Computed values

Compound	Symmetry	System	Theory	Remark	Result
Rb5AuOBr2	Cmcm	-	r2SCAN+rVV10	-	electric field gradient V_zz at Au -6.97 ×10²¹ V/m²; quadrupole asymmetry parameter for gold 0.19; magnitude of the Au quadrupole coupling constant 92.1 MHz; Au NQR frequency ν_NQR (highest line) 46.4 MHz
Ca4N2S	Cmcm	-	HSE06 with spin–orbit coupling	-	undoped conductivity σ divided by scattering time τ at 900 K 4.7e-05 ×10¹⁸ per Ω m s
YZn3N3	P63/mmc	-	HSE06 with spin–orbit coupling	-	intrinsic Seebeck coefficient at 900 K with DOS scattering -1025 μV/K
tetragonal In(110) on top of cubic In2O3(100)	-	-	r2SCAN+rVV10	-	interface dipole Δ -1.23 eV
C9H8O2S	P21	-	r2SCAN+rVV10	-	mean atoms-in-molecules (AIM) charge on C -0.07 e; mean atoms-in-molecules (AIM) charge on H 0.10 e
La5Zn2Sn	I4/mcm	-	r²SCAN	-	electric field gradient V_zz at Zn 2.75 ×10²¹ V/m²; quadrupole asymmetry parameter for zinc 0.56; magnitude of the Zn quadrupole coupling constant 8.10 MHz; Zn NQR frequency ν_NQR (highest line) 2.30 MHz; electric field gradient V_zz at Sn -12.3 ×10²¹ V/m²; quadrupole asymmetry parameter for tin 0.00
BaMnSbF	P4/nmm	-	r2SCAN with spin–orbit coupling	-	m_orb(Mn) for M ∥ c 0.033 μB; manganese orbital moment m_orb for S ∥ a 0.025 μB
Sc2IrGa	P4/mmm	-	r²SCAN	-	magnitude of the Ir quadrupole coupling constant 90.6 MHz; Ir NQR frequency ν_NQR (highest line) 45.3 MHz
MgCoMn3O8	Cm	-	r2SCAN+U	-	B_0 136 GPa
Ba3Nb2O2(PO4)4	P-1	interstitial Ba, in the growth that favours it most	r2SCAN with HSE06 band edges	further charges may be stable	E_f(q = +2, E_F = E_VBM) -4.75 eV; E_f(q = +1, E_F = E_VBM) -0.82 eV
La4Ir2Sb	Cmcm	-	r²SCAN	-	ω_p 1.62 eV; rms Fermi velocity ⟨v_F²⟩^(1/2) 1.89 ×10⁵ m/s; ρ_0 × λ 39.3 ×10⁻¹⁶ Ω m²; smallest principal plasma frequency 1.13 eV; largest principal plasma frequency 2.16 eV; ρλ along the most favorable axis 23.4 ×10⁻¹⁶ Ω m²
Ir2CoGa	P4/mmm	-	r²SCAN	-	magnitude of the Co quadrupole coupling constant 35.8 MHz; Co NQR frequency ν_NQR (highest line) 7.68 MHz
Sr6NiIn2	P21/c	-	r²SCAN	-	electric field gradient V_zz at Ni 2.38 ×10²¹ V/m²; quadrupole asymmetry parameter for nickel 0.73; magnitude of the Ni quadrupole coupling constant 9.33 MHz; Ni NQR frequency ν_NQR (highest line) 5.06 MHz; electric field gradient V_zz at In -8.10 ×10²¹ V/m²; quadrupole asymmetry parameter for indium 0.95
ZrIrSi2	Cmcm	193Ir Mössbauer spectrum	r²SCAN	-	ΔE_Q(Ir) 2.81 mm/s; electric field gradient V_zz at Ir 16.8 ×10²¹ V/m²; quadrupole asymmetry parameter for iridium 0.74
Y2ScAuC	P4/mmm	-	r²SCAN	-	electric field gradient V_zz at Au 28.3 ×10²¹ V/m²; quadrupole asymmetry parameter for gold 0.00; magnitude of the Au quadrupole coupling constant 375 MHz; Au NQR frequency ν_NQR (highest line) 187 MHz
BiCrTiO6	P42nm	-	r2SCAN with spin–orbit coupling	-	magnetic anisotropy energy density -0.11 MJ/m³; MAE -0.068 meV per magnetic atom
Mg3Pt2AuGa3	P-62m	197Au Mössbauer spectrum	r²SCAN	-	ΔE_Q(Au) 2.56 mm/s; electric field gradient V_zz at Au 24.1 ×10²¹ V/m²; quadrupole asymmetry parameter for gold 0.00
cubic InP(100) on top of tetragonal CdSnAs2(100), coincidence cell 3	-	-	r2SCAN+rVV10	-	interface dipole Δ 0.35 eV
LaAu2Sn	P63/mmc	-	r²SCAN	-	magnitude of the Au quadrupole coupling constant 10.0 MHz; Au NQR frequency ν_NQR (highest line) 5.01 MHz
cubic PbVO3	Pm-3m	-	r2SCAN+U	-	bulk/shear modulus ratio 2.53
Zr3Co2RhGa3	P-62m	-	r2SCAN with spin–orbit coupling	-	m_orb(Co) for M ∥ c 0.045 μB
TaN(11-20) [P-62m] on top of tetragonal Ba3In2O6(001)	-	-	r2SCAN+rVV10	-	interface dipole Δ 2.44 eV
Pd(AsF6)2	P-1	-	r2SCAN+rVV10	-	1D u_rms(Pd) at 298 K 0.101 Å; 1D u_rms(As) at 298 K 0.102 Å; 1D u_rms(F) at 298 K 0.135 Å
TiV3Ru4	Pmmm	-	r²SCAN	-	spin wave stiffness D 1330 meV Å²; micromagnetic exchange stiffness 11 pJ/m
Ba6ZnN2	C2/m	-	r2SCAN+rVV10	-	magnitude of the N quadrupole coupling constant 0.624 MHz; N NQR frequency ν_NQR (highest line) 0.586 MHz
α-PbO2-type GeO2	Pbcn	Cl on O's site, in the growth that favours it most	r2SCAN with HSE06 band edges	further charges may be stable	E_f(q = +1, E_F = E_VBM) 0.64 eV
orthorhombic CuSe2(010) on top of trigonal GeO2(10-10)	-	-	r2SCAN+rVV10 with HSE06 band edges	this method failed a lab check: a barrier's change between two metals on one substrate	electron Schottky barrier 1.66 eV; hole Schottky barrier 3.77 eV
Eu(NH3)2(BH4)2	Pbcn	-	r2SCAN+U	-	Curie temperature T_C 2.7 K; T_MF 4.5 K; Θ_CW 4.5 K; spin-wave bandwidth 0.66 meV; spin wave stiffness D 1.1 meV Å²; micromagnetic exchange stiffness 0.02 pJ/m
Pb2Ti3O8	C2/m	Nb substitutional on Ti, Wyckoff site 4h, x = 0, y = 0.26, z = 0.5, growth conditions giving the lowest defect formation energy	r2SCAN+rVV10 with HSE06 band edges	-	formation energy with the Fermi level at midgap -0.19 eV
gold trifluoride (AuF3)	P6122	197Au Mössbauer spectrum	r2SCAN+rVV10	-	ΔE_Q(Au) -3.64 mm/s; electric field gradient V_zz at Au -34.3 ×10²¹ V/m²; quadrupole asymmetry parameter for gold 0.02
PdAuGa3	Immm	-	r²SCAN	-	magnitude of the Au quadrupole coupling constant 80.5 MHz; Au NQR frequency ν_NQR (highest line) 42.6 MHz
Sc4Co2PtZn	R-3m	-	r2SCAN with spin–orbit coupling	-	orbital moment per Co atom for M ∥ [0.50 1 0.03] 0.055 μB; orbital moment per Pt atom for M ∥ [0.50 1 0.03] 0.014 μB